First-principles data

| Formula | Space group | Case | lab value | Theory | Remark | Work function [eV] |
|---|---|---|---|---|---|---|
| ordered W0.5Mo0.5B2(11-20) surface | #160 | 9.0 Å thin film | - | GGA-PBEsol | - | 4.99 |
| Mg2Zn | - | (001) slab, thickness ≈ 14 Å, In substituted for the outermost Mg | - | LDA | - | 4.20 |
| ordered Hf0.25Zr0.75(0001) surface | #194 | 5.1 Å thin film | - | GGA-PBEsol | - | 4.18 |
| RbNiFeAs2(100) surface | #119 | 5.7 Å thin film | - | LDA | doubtful | 3.73 |
| ordered Hf0.5Zr0.5C(100) surface | #129 | 4.9 Å thin film | - | GGA-PBE | - | 3.57 |
| L11 PtCu(10-10) surface | #166 | 4.7 Å thin film | - | GGA-PBE | - | 5.24 |
| Cu3Zn(110) surface | #47 | 8.4 Å thin film | - | GGA-PBE | - | 4.77 |
| Mg3Cd | P63/mmc | (0001) surface, 5.1 Å film | - | GGA-PBE | - | 3.77 |
| CaCO(100) surface | #107 | 5.4 Å thin film | - | PBE+D3 | - | 2.60 |
| W | Im-3m | (110) surface, 6.7 Å film | work function = 5.33 eV (single crystal, (110) face, Richardson) | GGA-PBEsol | - | 4.93 |
| W2MoSi6(100) surface | #69 | 4.5 Å thin film | - | r²SCAN | - | 4.52 |
| HfWO4(010) surface | #65 | 6.9 Å thin film | - | LDA | - | 3.68 |